formula & symmetry & system & method & remark & result \\
\hline
ZrB2(0001)/w-Al0.75Y0.25N(0001)/ZrB2(0001) junction in short circuit with B termination of both electrodes & - & 8 cation planes thick, ordered alloy with zigzag chains of the rarer cation, AlB2-type ZrB2 strained to fit the film, abrupt single-domain model & r2SCAN+rVV10 & not checked against measurements; the electrode is strained by up to 5.6% & zero-field OOP polarization of the mid-film geometry (layered-hexagonal ref.) 119.8 μC/cm²; D (mid-film) 122.6 μC/cm²; out-of-plane strain εzz in the middle of the film (vs. bulk at the same in-plane lattice constants) 0.4 % \\
Ir (iridium) & Fm-3m & randomly distributed substitutional Ar on Ir sites, 2.9 per 100 lattice sites & r2SCAN on PBEsol geometries & - & approx. Ir share of PDOS(EF) 99 %; approx. Ar share of PDOS(EF) 1 % \\
CdI2-type hafnium disulfide & - & point defect Re_Hf & DD-RSH-CAM & - & E_ZPL (hole capture, initial charge -1) 1.74 eV; relaxation energy for hole capture in charge state -1 0.38 eV; average phonon energy for hole capture in charge state -1 26 meV; lower bound on the HR factor for hole capture at charge -1 14.4; classical barrier ΔEb for non-radiative hole capture in the -1 charge state 1.22 eV; peak photon energy emitted if hole capture by the -1 charge state is radiative 1.36 eV \\
cubic yttrium oxide & Ia-3 & Ca_Y–F_O center, in its lowest form at each charge & DD-r2SCAN & the supercell may bias an open shell's anisotropy; not checked against measurements & lowest eigenvalue of the elastic dipole tensor in charge state -1, with the Fermi level at the VBM (positive for lattice expansion) 3.4 eV; P2 (principal elastic dipole components ordered P1 ≤ P2 ≤ P3, positive = expansive), q = -1, EF = E_VBM 5.2 eV; largest eigenvalue of the defect force-dipole tensor at charge -1, with the Fermi level at the valence band edge (positive when the defect expands the lattice) 5.8 eV \\
RuH2(PF3)4(ads) on PF3-precovered Ru(0001) with a PF3 areal density of 1.9 × 10^14 cm⁻² & - & 1.59 nm² cell & r2SCAN+rVV10//rev-vdW-DF2 & the same calculation in rev-vdW-DF2 missed its lab check on clean surfaces; an adsorbed state may be short-lived; it may split as it lands & adsorption energy (negative values indicate binding) -1.32 eV \\
reaction Cu(CH3N(CH3)CH2C(CH3)O)(dmap)* → Cu(dmap)* + CH3N(CH3)CH2C(CH3)O* on Al/Cu-terminated θ-CuAl2(101) & - & dmap: 1-dimethylamino-2-propoxide & optB88-vdW//rev-vdW-DF2 & the same calculation in rev-vdW-DF2 missed its lab check; a bond is so stretched that an adsorbate may be little more than its pieces & Ea from the adsorbed reactant 0.34 eV \\
reactant complex of the gas-phase reaction MoO2Br2 + Si(OH)3(Si(OH)3) → MoO2(Si(OH)3)Br + SiBr(OH)3 & - & singlet; second reactant: a molecular model of an oxygen vacancy, which is an Si-Si bond; surface modeled: silica & ωB97X-D3(BJ) & - & entropy relative to the separated reactants at 298 K and 1 bar -203.0 J/(mol K); r(Mo–O) for the extra bond linking the two reactants 2.37 Å; MBO(Mo–O) for the additional bond between reactants 1 and 2 0.24; net Hirshfeld charge on the first reactant moiety -0.15 e \\
Zr-site Zn in amorphous ZrB2 & - & mean over sites & RPBE on r2SCAN geometries & not checked against measurements; a learned potential made the glass; some hops differ from the host atom's; only 1 site gave a value; sites were chosen for an easy hop of the host's atom & excess activation energy of vacancy-mediated hopping over Zr's own (hop barrier difference less vacancy binding) -0.48 eV \\
Nb migration along the Σ5 (310)[001] symmetric tilt grain boundary in fcc Rh & - & - & DFT (r2SCAN) & this method missed its lab check; may depend on the cell's width & migration energy of the Nb interstitial or interstitialcy along [001] 0.65 eV \\
SiBrI3(ads) → SiBrI2(ads) + I(ads) on clean Si-terminated ZrSi2(021), axes c < a < b & - & - & harmonic transition-state theory on rev-vdW-DF2 & this method missed its lab check on barriers; an adsorbed state has a lower form, perhaps behind a barrier; no saddle, as the path falls straight to the products & log10 of the forward rate coefficient in s⁻¹ at 200 °C 11.9; log10 of the forward rate coefficient in s⁻¹ at 300 °C 11.9; log10 of the forward rate coefficient in s⁻¹ at 400 °C 11.9 \\
MgO (magnesium oxide) & - & Ti_Mg–V_O center, charge 0, spin 1, about C4v symmetry, nucleus: Mg with 5 O at 2.09 to 2.11 Å, 4.08 Å from the atom with the most spin & DD-PBE0 on HSE06 geometries & the isotropic part lacks core polarization & isotropic HFCC of magnesium-25 4.34 MHz; axial component b of the ²⁵Mg hyperfine tensor (A∥ = A_iso + 2b) 0.18 MHz \\
SiC (silicon carbide) & P63mc & (0001) cleavage, 6H polytype, cut between atomic planes 1.89 Å apart, with Si outermost on one side and C on the other & DFT (r2SCAN) & may depend on the slab's thickness & largest local moment μ_max in the unrelaxed, widely separated halves 0.45 μB \\
the reaction Si3H8* → SiH3SiHSiH3* + H* on Si-terminated TaSi2(10-12) precovered with 15.7 F per nm² & - & 1.53 nm² cell & rev-vdW-DF2 & the layer has a lower arrangement that the search missed; the surface itself rearranges; counts from the reactant's rearranged layer; the top may be too high, as its layer is in a higher form than the reactant's; the search may have missed a lower arrangement of the layer; may include a further rebuilding of the surface & length of the breaking Si-H bond in the transition state 2.18 Å; modulus of the imaginary harmonic frequency of the transition structure on a rigid slab 983 cm⁻¹; net QTAIM charge on the adsorbate in the transition state 0.03 e; E_ZPE(TS) − E_ZPE(IS) -0.04 eV \\
As vacancy in the interfacial region between Al2O3 and the Ga-terminated GaAs(001) substrate & - & 1.7 Å into the GaAs from interface 1, the upper cation-terminated (001) face of GaAs against Al2O3, at a site bonded to 4 Ga & HISS & one site in one model; the defect moves or rebonds away from this site; includes a wider rearrangement of the stack; a lower state of another sort isn't counted; not converged with the cell's size; the same calculation in HSE06 missed its lab check & +1/-1 trap level above the GaAs valence band edge 1.12 eV \\
α-AlF3(01-12) at the pentacoordinated surface site & - & ligand transfer F* + AlCl(CH3)2 → CH3* + AlFCl(CH3), which hands CH3 to a top Al atom (originally bonded to 5 F; already with 1 CH3 in place of as many F), 1.92 nm² cell & r2SCAN+rVV10 & the saddle covers only part of the step & Bader atomic charge of the reacting fluorine atom in the transition-state structure -0.90 e; Bader atomic charge of the reacting carbon atom in the transition-state structure -1.00 e \\
Mo/o-Hf0.5Zr0.5O2/Mo stack in short circuit ((001)-oriented Pca2_1 film, (110)-oriented metal) & - & 8 cation planes thick, ordered alloy, bcc Mo strained to fit the film, abrupt single-domain model, polarization counted from cubic fluorite, with Sc in place of all the outermost cations and 1/2 O removed for each outermost cation at its top interface, at the bottom electrode & PBEsol on r2SCAN+rVV10 geometries & the same calculation in r2SCAN+rVV10 missed its lab check; includes any change in the interface's bonding & ΔΦB for electrons (P away from electrode − P toward electrode) 0.00 eV \\